With transition-state theory on rev-vdW-DF2//r²SCAN+rVV10, we obtain for the reaction O-H* + IiPr → O* and (IiPr·H)* (IiPr = 1,3-diisopropylimidazol-2-ylidene) on amorphous SiO2 with 4.1 OH/nm² (lateral cell area 1.45 nm², under 10 Pa of gas) (remark: this method missed its lab check on sticking probabilities; no saddle was found; one patch of a glass that a learned potential made; the product can fall back, so it assumes a further step that takes 1 s; the reference surface relaxed to a lower form; the slab has a lower form) a log10 of the net rate per site in s⁻¹, ignoring competing reactions (150 °C) of 4.3, a log10 of the net rate per site in s⁻¹, ignoring competing reactions (250 °C) of 4.3, a log10 of the net rate per site in s⁻¹, ignoring competing reactions (350 °C) of 3.3 and a log10 of the net rate per site in s⁻¹, ignoring competing reactions (450 °C) of 0.8.